According to r2SCAN+rVV10, CoSiSr in P4/nmm has a layer strain upon isolation from the bulk of 0.0 %, a center-to-center distance between adjacent layers in the bulk of 8.96 Å and a closest interlayer contact distance of 4.49 Å.